## Ti4CuZn (space group P4/mmm), (110) surface, 4.1 Å film
HSE06 results
work function Φ: 4.05 eV

## TaW₆, (101̄0) surface slab, about 10 Å thick ({541} on the underlying cubic axes)
HSE06 results
work function Φ: 4.62 eV